Calculated properties

formula	space group	case	method	remark	result
α-cristobalite SiO2(101) with 4.9 single silanols per nm²	-	band of the La-O stretch of OH bonded to La (one mode per cell) at the reacting site before the step La-O-H* + HfCl4 → La-O-HfCl3* + HCl (earlier: LaCp3 binds at O-H and loses Cp as CpH, then H2O replaces the grafted group's Cp with OH, releasing CpH (twice)), 1.6 nm² cell	rev-vdW-DF2	such values missed their lab check in r2SCAN+rVV10; other bonds also changed, which the equation doesn't show; less sure, as it couples to atoms that were held	vibrational frequency in the harmonic approximation 525 cm-1
tetragonal SrTiO3	I4/mcm	vanadium (V, which isn't a vacancy) on Ti's site, charge 0, spin 1/2, about C1 symmetry, nucleus: O with 1 Ti at 1.89 Å, 1 V at 2.02 Å and 2 Sr at 2.69 to 2.70 Å, 2.02 Å from the atom with the most spin	r²SCAN on HSE06 geometries	some of the distortion may be the host's own	nuclear quadrupole coupling constant of ¹⁷O -1.26 MHz; site spin magnetisation (Voronoi-cell integration) -0.011 electrons
monoclinic HfO2	P21/c	Si on Hf's site next to Si on Hf's site, charge +1, spin 1/2, about C1 symmetry, nucleus: Hf with 7 O at 2.03 to 2.27 Å, 3.39 Å from the atom with the most spin	HSE06	the isotropic part lacks core polarization	smallest-magnitude principal value of the ¹⁷⁷Hf hyperfine tensor -6.18 MHz; intermediate-magnitude principal value of the ¹⁷⁷Hf hyperfine tensor -8.08 MHz; hafnium-177 hyperfine interaction tensor eigenvalue farthest from zero -8.70 MHz
metal-insulator-metal stack (amorphous Al2O3, TaN(001) electrodes, O excess of 4.8 atoms/nm²)	-	O atom (bonded to 2 Al at 1.72 to 1.74 Å and 1 La at 2.36 Å; bonded to the added La; 2.8 Å into the amorphous Al2O3 from the electrode's outer plane) at La on Ta's site (0.8 Å outside the electrode's outer plane) in a stack	LAK ΔSCF on r²SCAN geometries	atoms' shifts narrowly missed their lab check; one small model of the interface; the stack has a lower, rebuilt form; includes a wider rearrangement of the stack; atoms move off their sites; the oxide's binding energies are probably too high	O 1s CEBE (zero at E_F, scale calibrated to one measured line) 531.38 eV
the aqueous cleavage of the Si-N bond of SiF3-N(SiH3)2 (a cluster model of silicon nitride) by acid hydrolysis with H3O⁺	-	6 further explicit waters, etchant at 1 mol/L, associative path	r²SCAN-D4/SMD//B3LYP-D4	this method missed its lab check; probably too high, as the hydronium must stay beside the bond	Gibbs free energy of the reactant complex relative to the separated reactants at 25 °C 30.1 kJ/mol; Gibbs free energy of the first transition state (Si-O bond formation) relative to the separated reactants at 25 °C 37.5 kJ/mol; free-energy difference at 25 °C (first intermediate, an adduct, minus separated reactants) 15.9 kJ/mol; relative free energy at 25 °C of the adduct formed as the second intermediate, with the sum of the isolated reactants set to zero 18.0 kJ/mol; free energy of the third activated complex (H transfer) relative to the sum of the individual reactant free energies at 25 °C 24.6 kJ/mol; G(INT3, adduct) − G(separated reactants) at 25 °C 10.8 kJ/mol
a-InGaZnO (In:Ga:Zn = 2:1:1)	-	Zn atom (bonded to 5 O; 2.20 Å from the defect) at an O vacancy (charge 0; the missing O was bonded to 2 In, 1 Ga and 1 Zn; nearest metals Ga at 2.2 Å, Zn at 2.2 Å, In at 2.3 Å, In at 2.6 Å and In at 3.0 Å)	LAK on r²SCAN geometries	such values missed their lab check; a learned potential made the glass; includes a lasting rearrangement of the glass	⁶⁷Zn quadrupolar coupling constant C_Q 26.6 MHz
zinc blende SiGe	-	point defect Zn(i), an ordered alloy, charge +1, spin 1/2, about Td symmetry, nucleus: Si with 4 Ge at 2.41 to 2.47 Å and 1 Zn at 2.50 Å, 2.5 Å from the atom with the most spin, mean of 4 alike	HSE06	-	site spin magnetisation (Voronoi-cell integration) 0.023 electrons; s-orbital spin population in the atom's PAW sphere 0.006 electrons; p-projected spin magnetization within the atom's PAW sphere -0.003 electrons; d contribution to the site's PAW-sphere spin magnetisation 0.006 electrons
gaseous SiEt(OMe)3	-	name: ethyltrimethoxysilane	G0W0@ωB97X-D3(BJ)//ωB97X-D3(BJ)	-	binding energy of occupied level 1, counted from the highest, with levels of like energy grouped 10.4 eV; binding energy of occupied level 2, counted from the highest, with levels of like energy grouped 10.9 eV; binding energy of occupied level 3, counted from the highest, with levels of like energy grouped 11.4 eV; binding energy of occupied level 4, counted from the highest, with levels of like energy grouped 11.7 eV; binding energy of occupied level 5, counted from the highest, with levels of like energy grouped 12.1 eV; binding energy of occupied level 6, counted from the highest, with levels of like energy grouped 12.6 eV
O-covered Mo(110) (0.50 ML, threefold sites, 2×1)	-	surface Mo atom (bonded to 2 O and 10 Mo, and to Cl of the adsorbate; 1.1 Å below the adsorbate-free surface's top heavy atom; one of 2 alike) beside reacted WCl5 (split into Cl4W (on Mo and O) and Cl (on Mo)), adsorbed at a surface density of 0.89 × 10¹⁴ per cm²	RPBE ΔSCF on r²SCAN+rVV10 geometries	its lab check passed, but had no case like this; other products may be lower	binding energy of the Mo 3d5/2 photoemission line (zero at the Fermi level, calibrated using one measured line) 228.24 eV; molybdenum 3d5/2 core-electron binding energy shift (ΔCEBE) from the same level in the substrate 0.35 eV
a-InGaZnO (In:Ga:Zn = 2:3:1)	-	O atom (bonded to 1 In and 2 Ga at 1.85 to 2.14 Å), pristine, quenched model 5	r2SCAN	such values missed their lab check; a learned potential made the glass	¹⁷O quadrupolar coupling constant C_Q 4.37 MHz; EFG asymmetry parameter η 0.77
surface reaction CH2* + O* ⟶ CH* + OH* on the Ir(100) slab	-	-	RPBE//rev-vdW-DF2	a lower minimum lies just before the saddle	E_a relative to separately adsorbed reactants 0.61 eV
elementary step *SiClF2 → *SiF2 + *Cl on tetragonal-phase MoSi2(110) with mixed Mo/Si termination	-	-	r²SCAN+rVV10//rev-vdW-DF2	the same calculation in rev-vdW-DF2 missed its lab check	barrier height from the adsorbed reactant to the transition state 0.09 eV
polar orthorhombic (Pca21) ZrO2 with N on 1.56% of the anion sites and Cl on 1.56% of the anion sites	-	stress-free, Zr32O62NCl cell	LDA	-	mean static k value at fixed strain 24.8; static dielectric constant along the long a axis at fixed strain 21.7; low-frequency dielectric constant along [010], clamped cell 26.7; ε_cc(0) at fixed strain, c being the polar axis 26.1
the reaction IrCl(CO)3* → IrCl(CO)2* + CO* on Si-terminated IrSi(011) (axes b < a < c) precovered with 7.6 Cl per nm²	-	1.57 nm² cell	harmonic transition-state theory on r²SCAN+rVV10//rev-vdW-DF2	the same calculation in rev-vdW-DF2 missed its lab check on clean surfaces' barriers; a bond is so stretched that an adsorbate may be little more than its pieces; the layer rearranges into a higher form than its reference, and a lower one may exist; an adsorbed state may be short-lived; it may split as it lands; may be too fast, as any rise to the separated fragments isn't counted	lg(k_fwd/s⁻¹) at 200 °C 8.7; lg(k_fwd/s⁻¹) at 300 °C 9.4; lg(k_fwd/s⁻¹) at 400 °C 9.8
fluorinated bixbyite In2O3(111), with 10.1 F per nm²	-	recoil ejection of InF from the surface, InF (bridging ligands included) kicked normal to and out of the surface, 2 In-O, 3 In-F and 1 F-In bonds to the surface, In lying 1.32 Å below the top atom, 1.78 nm² lateral cell, 0 K	r²SCAN molecular dynamics	not checked against measurements; it probably comes clear as an ion, and the cost of making it neutral is counted	kinetic energy left in the outward centre-of-mass motion of InF4 once free of the surface, estimated for a recoil of 11.77 eV 0.06 eV
O-enriched TiN(001)/monoclinic HfO2(010)/TiN(001) heterostructure (O excess of 7.5 nm⁻²)	-	Ti atom (bonded to 3 O at 1.92 to 2.19 Å and 3 N at 2.12 to 2.25 Å; bonded to the added O; 0.4 Å outside the electrode's outer plane) at O on N's site (0.3 Å into the electrode from the electrode's outer plane) in a stack	r²SCAN ΔSCF	atoms' shifts narrowly missed their lab check; one small model of the interface	Ti 2p3/2 CEBE (zero at E_F, scale calibrated to one measured line) 456.33 eV; ΔE_B(Ti 2p) relative to the electrode-interior average without the defect 1.18 eV